Relaxed structures from a DFT study of CHC(C)NH2 adsorbed on Co/Si-terminated CoSi2(110)

They can include metastable forms and reference structures, such as a clean host or a free molecule. Learned potentials proposed many of the starting structures, and made any amorphous part.

A slab (C3Co30H3NSi60), relaxed in rev-vdW-DF2 with the first 54 atoms held:
97
Lattice="11.3475 0 0 -3.7825 10.6985 0 0 0 25" pbc="T T F"
Co 0 0 6
Si 6.935 0.446 6
Si 9.456 1.337 6
Co 5.043 1.783 6
Si 0.63 2.229 6
Si 3.152 3.12 6
Co -1.261 3.566 6
Si 5.674 4.012 6
Si 8.195 4.904 6
Co 3.783 5.349 6
Si -0.63 5.795 6
Si 1.891 6.687 6
Co -2.522 7.132 6
Si 4.413 7.578 6
Si 6.935 8.47 6
Co 2.522 8.915 6
Si -1.891 9.361 6
Si 0.63 10.253 6
Si 1.261 0.446 7.891
Co 8.195 0.892 7.891
Si 3.783 1.337 7.891
Si 6.304 2.229 7.891
Co 1.891 2.675 7.891
Si 8.826 3.12 7.891
Si 0 4.012 7.891
Co 6.935 4.458 7.891
Si 2.522 4.904 7.891
Si 5.043 5.795 7.891
Co 0.63 6.241 7.891
Si 7.565 6.687 7.891
Si -1.261 7.578 7.891
Co 5.674 8.024 7.891
Si 1.261 8.47 7.891
Si 3.782 9.361 7.891
Co -0.63 9.807 7.891
Si 6.304 10.253 7.891
Co 0 0 9.783
Si 6.935 0.446 9.783
Si 9.456 1.337 9.783
Co 5.043 1.783 9.783
Si 0.63 2.229 9.783
Si 3.152 3.12 9.783
Co -1.261 3.566 9.783
Si 5.674 4.012 9.783
Si 8.195 4.904 9.783
Co 3.783 5.349 9.783
Si -0.63 5.795 9.783
Si 1.891 6.687 9.783
Co -2.522 7.132 9.783
Si 4.413 7.578 9.783
Si 6.935 8.47 9.783
Co 2.522 8.915 9.783
Si -1.891 9.361 9.783
Si 0.63 10.253 9.783
Co 8.174 0.879 11.609
Co 1.931 2.696 11.602
Co -0.659 9.778 11.632
Si 6.295 10.326 11.645
Si 1.275 0.478 11.682
Si 3.786 1.311 11.677
Si 6.293 2.212 11.698
Si 8.84 3.079 11.687
Si 0.036 4.003 11.671
Co 6.948 4.446 11.66
Si 2.559 4.923 11.707
Si 5.07 5.804 11.675
Co 0.61 6.244 11.705
Si 7.573 6.666 11.722
Co 5.679 8.04 11.683
Si 1.262 8.473 11.699
Si 3.759 9.366 11.668
Si -1.308 7.558 11.761
Si 7.02 8.713 13.357
Co 5.015 1.694 13.524
Co -1.126 3.39 13.525
Si 8.333 4.777 13.496
Si 1.995 6.675 13.502
Si 0.607 10.176 13.544
Co -0.022 0.219 13.55
Si 6.944 0.444 13.561
Si 9.274 1.275 13.584
Si 3.206 3.141 13.55
Si 5.718 3.875 13.596
Co 3.922 5.348 13.609
Si -0.667 5.714 13.578
Co 2.553 8.899 13.568
Si -1.89 9.451 13.598
Si 0.92 2.343 13.653
Co 8.738 7.173 13.662
Si 4.53 7.744 13.738
C 5.255 6.284 14.636
C 6.996 4.55 14.872
C 6.485 5.922 15.101
N 7.519 6.865 15.488
H 7.289 3.958 15.752
H 7.13 7.731 15.878
H 8.169 6.458 16.17

A slab (C3Co30H3NSi60), relaxed in rev-vdW-DF2 with the first 54 atoms held:
97
Lattice="11.3475 0 0 -3.7825 10.6985 0 0 0 25" pbc="T T F"
Co 0 0 6
Si 6.935 0.446 6
Si 9.456 1.337 6
Co 5.043 1.783 6
Si 0.63 2.229 6
Si 3.152 3.12 6
Co -1.261 3.566 6
Si 5.674 4.012 6
Si 8.195 4.904 6
Co 3.783 5.349 6
Si -0.63 5.795 6
Si 1.891 6.687 6
Co -2.522 7.132 6
Si 4.413 7.578 6
Si 6.935 8.47 6
Co 2.522 8.915 6
Si -1.891 9.361 6
Si 0.63 10.253 6
Si 1.261 0.446 7.891
Co 8.195 0.892 7.891
Si 3.783 1.337 7.891
Si 6.304 2.229 7.891
Co 1.891 2.675 7.891
Si 8.826 3.12 7.891
Si 0 4.012 7.891
Co 6.935 4.458 7.891
Si 2.522 4.904 7.891
Si 5.043 5.795 7.891
Co 0.63 6.241 7.891
Si 7.565 6.687 7.891
Si -1.261 7.578 7.891
Co 5.674 8.024 7.891
Si 1.261 8.47 7.891
Si 3.782 9.361 7.891
Co -0.63 9.807 7.891
Si 6.304 10.253 7.891
Co 0 0 9.783
Si 6.935 0.446 9.783
Si 9.456 1.337 9.783
Co 5.043 1.783 9.783
Si 0.63 2.229 9.783
Si 3.152 3.12 9.783
Co -1.261 3.566 9.783
Si 5.674 4.012 9.783
Si 8.195 4.904 9.783
Co 3.783 5.349 9.783
Si -0.63 5.795 9.783
Si 1.891 6.687 9.783
Co -2.522 7.132 9.783
Si 4.413 7.578 9.783
Si 6.935 8.47 9.783
Co 2.522 8.915 9.783
Si -1.891 9.361 9.783
Si 0.63 10.253 9.783
Co 8.187 0.894 11.645
Co 1.909 2.664 11.627
Co 0.622 6.25 11.616
Co -0.65 9.794 11.622
Si 1.252 0.432 11.685
Si 3.782 1.317 11.683
Si 6.287 2.227 11.721
Si 8.842 3.113 11.702
Si 0.009 4.008 11.674
Co 6.939 4.449 11.67
Si 2.496 4.896 11.658
Si 5.04 5.782 11.721
Si 7.564 6.673 11.691
Si -1.282 7.566 11.697
Co 5.692 8.033 11.705
Si 1.254 8.48 11.693
Si 3.761 9.369 11.693
Si 6.297 10.27 11.66
Si 4.286 7.565 13.445
Si 6.93 0.456 13.512
Si 9.485 1.339 13.522
Si 0.671 2.183 13.525
Co -1.179 3.541 13.54
Co 3.66 5.35 13.514
Si -0.616 5.788 13.537
Si -1.896 9.323 13.548
Co 7.552 10.668 13.535
Co 4.996 1.719 13.553
Si 3.132 3.094 13.586
Si 5.607 4.008 13.556
Si 8.249 4.791 13.583
Si 1.79 6.699 13.575
Co 8.807 7.04 13.594
Co 2.468 8.944 13.577
Si 0.509 10.207 13.579
Si 6.835 8.51 13.723
C 7.293 7.004 14.687
C 6.888 4.597 14.938
C 6.628 5.982 15.364
H 6.995 3.85 15.739
N 5.739 6.229 16.361
H 5.473 7.188 16.566
H 5.137 5.487 16.704

A slab (C3Co30H3NSi60), relaxed in rev-vdW-DF2 with the first 54 atoms held:
97
Lattice="11.3475 0 0 -3.7825 10.6985 0 0 0 25" pbc="T T F"
Co 0 0 6
Si 6.935 0.446 6
Si 9.456 1.337 6
Co 5.043 1.783 6
Si 0.63 2.229 6
Si 3.152 3.12 6
Co -1.261 3.566 6
Si 5.674 4.012 6
Si 8.195 4.904 6
Co 3.783 5.349 6
Si -0.63 5.795 6
Si 1.891 6.687 6
Co -2.522 7.132 6
Si 4.413 7.578 6
Si 6.935 8.47 6
Co 2.522 8.915 6
Si -1.891 9.361 6
Si 0.63 10.253 6
Si 1.261 0.446 7.891
Co 8.195 0.892 7.891
Si 3.783 1.337 7.891
Si 6.304 2.229 7.891
Co 1.891 2.675 7.891
Si 8.826 3.12 7.891
Si 0 4.012 7.891
Co 6.935 4.458 7.891
Si 2.522 4.904 7.891
Si 5.043 5.795 7.891
Co 0.63 6.241 7.891
Si 7.565 6.687 7.891
Si -1.261 7.578 7.891
Co 5.674 8.024 7.891
Si 1.261 8.47 7.891
Si 3.782 9.361 7.891
Co -0.63 9.807 7.891
Si 6.304 10.253 7.891
Co 0 0 9.783
Si 6.935 0.446 9.783
Si 9.456 1.337 9.783
Co 5.043 1.783 9.783
Si 0.63 2.229 9.783
Si 3.152 3.12 9.783
Co -1.261 3.566 9.783
Si 5.674 4.012 9.783
Si 8.195 4.904 9.783
Co 3.783 5.349 9.783
Si -0.63 5.795 9.783
Si 1.891 6.687 9.783
Co -2.522 7.132 9.783
Si 4.413 7.578 9.783
Si 6.935 8.47 9.783
Co 2.522 8.915 9.783
Si -1.891 9.361 9.783
Si 0.63 10.253 9.783
Co 8.202 0.915 11.599
Co 1.929 2.635 11.619
Si 2.478 4.856 11.605
Co 0.647 6.233 11.604
Co -0.661 9.778 11.6
Si 1.248 0.419 11.692
Si 3.781 1.28 11.677
Si 6.302 2.217 11.72
Si 8.846 3.126 11.71
Si 0.037 3.987 11.668
Si 4.961 5.778 11.698
Si 7.612 6.712 11.69
Si -1.251 7.551 11.688
Co 5.67 8.005 11.745
Si 1.237 8.477 11.672
Si 3.769 9.397 11.683
Si 6.288 10.267 11.669
Co 6.88 4.52 11.816
Si 4.163 7.548 13.421
Co 5.054 1.477 13.543
Co -1.105 3.484 13.533
Si 5.393 3.75 13.534
Si 8.472 4.826 13.526
Co 3.569 5.275 13.47
Co 2.412 9.084 13.543
Co 7.545 10.65 13.527
Si 7.137 0.506 13.604
Si 9.457 1.305 13.569
Si 0.749 2.147 13.576
Si -0.512 5.774 13.571
Si 1.79 6.789 13.597
Co -2.41 7.047 13.598
Si 6.963 8.433 13.581
Si -1.911 9.328 13.565
Si 3.095 2.928 13.673
Si 0.34 10.088 13.674
C 6.75 4.776 14.202
C 7.398 7.126 14.897
C 6.595 5.926 15.05
H 7.613 7.635 15.851
N 5.771 5.83 16.115
H 5.203 5 16.258
H 5.607 6.634 16.714

A slab (C3Co30H3NSi60), relaxed in rev-vdW-DF2 with the first 54 atoms held:
97
Lattice="11.3475 0 0 -3.7825 10.6985 0 0 0 25" pbc="T T F"
Co 0 0 6
Si 6.935 0.446 6
Si 9.456 1.337 6
Co 5.043 1.783 6
Si 0.63 2.229 6
Si 3.152 3.12 6
Co -1.261 3.566 6
Si 5.674 4.012 6
Si 8.195 4.904 6
Co 3.783 5.349 6
Si -0.63 5.795 6
Si 1.891 6.687 6
Co -2.522 7.132 6
Si 4.413 7.578 6
Si 6.935 8.47 6
Co 2.522 8.915 6
Si -1.891 9.361 6
Si 0.63 10.253 6
Si 1.261 0.446 7.891
Co 8.195 0.892 7.891
Si 3.783 1.337 7.891
Si 6.304 2.229 7.891
Co 1.891 2.675 7.891
Si 8.826 3.12 7.891
Si 0 4.012 7.891
Co 6.935 4.458 7.891
Si 2.522 4.904 7.891
Si 5.043 5.795 7.891
Co 0.63 6.241 7.891
Si 7.565 6.687 7.891
Si -1.261 7.578 7.891
Co 5.674 8.024 7.891
Si 1.261 8.47 7.891
Si 3.782 9.361 7.891
Co -0.63 9.807 7.891
Si 6.304 10.253 7.891
Co 0 0 9.783
Si 6.935 0.446 9.783
Si 9.456 1.337 9.783
Co 5.043 1.783 9.783
Si 0.63 2.229 9.783
Si 3.152 3.12 9.783
Co -1.261 3.566 9.783
Si 5.674 4.012 9.783
Si 8.195 4.904 9.783
Co 3.783 5.349 9.783
Si -0.63 5.795 9.783
Si 1.891 6.687 9.783
Co -2.522 7.132 9.783
Si 4.413 7.578 9.783
Si 6.935 8.47 9.783
Co 2.522 8.915 9.783
Si -1.891 9.361 9.783
Si 0.63 10.253 9.783
Co 6.935 4.448 11.63
Co 0.639 6.234 11.632
Si 1.211 8.459 11.606
Co -0.645 9.812 11.641
Si 1.253 0.458 11.715
Co 8.203 0.87 11.659
Si 3.789 1.334 11.689
Si 6.319 2.222 11.709
Co 1.897 2.687 11.654
Si 8.82 3.12 11.684
Si 0.002 4.013 11.674
Si 2.537 4.917 11.688
Si 5.054 5.803 11.701
Si 7.571 6.667 11.688
Si -1.261 7.577 11.677
Co 5.679 8.022 11.658
Si 3.743 9.351 11.714
Si 6.362 10.263 11.771
Si 9.436 1.389 13.502
Co 5.044 1.782 13.545
Si 0.652 2.273 13.548
Si 3.201 3.147 13.506
Co -1.237 3.579 13.535
Si 5.683 4.017 13.546
Si 8.207 4.9 13.518
Co 3.789 5.371 13.548
Si -0.6 5.783 13.538
Co -2.466 7.117 13.537
Si 7.001 8.411 13.506
Co 2.29 8.855 13.48
Si 6.922 0.341 13.578
Si 1.865 6.631 13.594
Si 4.301 7.681 13.567
Si -1.855 9.349 13.569
Si 0.557 10.309 13.602
Co 0.105 0.061 13.663
C 5.479 8.669 14.619
C 8.355 0.42 14.878
C 5.486 9.96 15.097
N 6.805 10.428 15.538
H 8.17 1.033 15.775
H 10.536 0.596 16.085
H 7.302 9.712 16.077

A slab (C3Co30H3NSi60), relaxed in rev-vdW-DF2 with the first 54 atoms held:
97
Lattice="11.3475 0 0 -3.7825 10.6985 0 0 0 25" pbc="T T F"
Co 0 0 6
Si 6.935 0.446 6
Si 9.456 1.337 6
Co 5.043 1.783 6
Si 0.63 2.229 6
Si 3.152 3.12 6
Co -1.261 3.566 6
Si 5.674 4.012 6
Si 8.195 4.904 6
Co 3.783 5.349 6
Si -0.63 5.795 6
Si 1.891 6.687 6
Co -2.522 7.132 6
Si 4.413 7.578 6
Si 6.935 8.47 6
Co 2.522 8.915 6
Si -1.891 9.361 6
Si 0.63 10.253 6
Si 1.261 0.446 7.891
Co 8.195 0.892 7.891
Si 3.783 1.337 7.891
Si 6.304 2.229 7.891
Co 1.891 2.675 7.891
Si 8.826 3.12 7.891
Si 0 4.012 7.891
Co 6.935 4.458 7.891
Si 2.522 4.904 7.891
Si 5.043 5.795 7.891
Co 0.63 6.241 7.891
Si 7.565 6.687 7.891
Si -1.261 7.578 7.891
Co 5.674 8.024 7.891
Si 1.261 8.47 7.891
Si 3.782 9.361 7.891
Co -0.63 9.807 7.891
Si 6.304 10.253 7.891
Co 0 0 9.783
Si 6.935 0.446 9.783
Si 9.456 1.337 9.783
Co 5.043 1.783 9.783
Si 0.63 2.229 9.783
Si 3.152 3.12 9.783
Co -1.261 3.566 9.783
Si 5.674 4.012 9.783
Si 8.195 4.904 9.783
Co 3.783 5.349 9.783
Si -0.63 5.795 9.783
Si 1.891 6.687 9.783
Co -2.522 7.132 9.783
Si 4.413 7.578 9.783
Si 6.935 8.47 9.783
Co 2.522 8.915 9.783
Si -1.891 9.361 9.783
Si 0.63 10.253 9.783
Co 1.843 2.694 11.629
Co 6.942 4.429 11.634
Co 0.632 6.24 11.619
Co -0.594 9.847 11.637
Si 1.279 0.459 11.662
Co 8.208 0.893 11.748
Si 3.783 1.4 11.723
Si 6.273 2.229 11.689
Si 8.845 3.13 11.721
Si -0.056 4.023 11.74
Si 2.53 4.911 11.695
Si 5.025 5.774 11.685
Si 7.599 6.686 11.688
Si -1.254 7.601 11.689
Co 5.681 7.99 11.668
Si 1.262 8.468 11.674
Si 3.795 9.339 11.656
Si 6.316 10.221 11.661
Co 0.054 0.003 13.492
Si 8.108 4.995 13.535
Si -0.57 5.831 13.534
Si 1.877 6.673 13.544
Si 4.347 7.564 13.502
Si 6.996 8.503 13.49
Co 2.495 8.918 13.516
Si -1.84 9.381 13.541
Si 6.906 0.395 13.565
Si 9.549 1.308 13.598
Si 0.615 2.271 13.58
Si 3.024 3.115 13.552
Si 5.738 4.165 13.562
Co 3.779 5.316 13.582
Co -2.484 7.149 13.578
Si 0.629 10.316 13.555
Co 5.03 1.976 13.69
Co 9.973 3.676 13.671
C 6.599 1.82 14.698
C 9.03 2.362 15.044
C 7.633 2.475 15.421
H 9.742 2.483 15.877
N 7.312 3.161 16.55
H 6.331 3.293 16.778
H 7.99 3.778 16.986
